Q: What does r2SCAN on HSE06 geometries give for Co on the Hf site in ordered Hf0.5Zr0.5O2 in Pc, #7 (polar orthorhombic phase, Hf and Zr in alternate (001) planes, charge -1, spin 2, about C1 symmetry, nucleus: O with 2 Zr at 2.00 to 2.13 Å and 1 Co at 2.01 Å, 2.01 Å from the atom with the most spin)?
A: The e²qQ/h for ¹⁷O is -2.73 MHz and the spin density integrated over the atom's Voronoi cell is 0.124 electrons.

Task: estimate the DD-RSH-CAM result for Re on Al's site in rhombohedral LaAlO3 in R-3c.
Answer: zero-phonon line energy E_ZPL for capture of an electron by the defect with charge +2 3.66 eV, structural relaxation energy after a defect of charge +2 captures an electron 1.07 eV, average phonon energy for electron capture in charge state +2 94 meV, S (Huang–Rhys, lower bound) for e⁻ capture at q = +2 11.3, classical energy barrier to non-radiative electron capture by the defect in charge state +2 1.58 eV and emission maximum assuming radiative electron capture by a center of charge +2 2.60 eV